First-principles data

LAK on r2SCAN geometries run on amorphous InGaZnO4, Ga atom (bonded to 4 O; 2.50 Å from the defect) at an O vacancy (charge +2; the missing O was bonded to 1 Ga and 2 Zn; nearest metals Zn at 2.2 Å, Ga at 2.5 Å, Zn at 2.8 Å, Ga at 3.1 Å and Ga at 3.5 Å) (remark: such values missed their lab check; a learned potential made the glass) finished: gallium-71 quadrupolar coupling C_Q = 22.6 MHz
r2SCAN run on amorphous phase of In-Ga-Zn-O with 1:3:6 cation stoichiometry, Ga atom (bonded to 5 O at 1.86 to 2.03 Å), defect-free quenched configuration #2 (remark: such values missed their lab check; a learned potential made the glass) finished: gallium-71 quadrupolar coupling C_Q = -13.2 MHz, asymmetry ηQ of the quadrupole coupling tensor = 0.72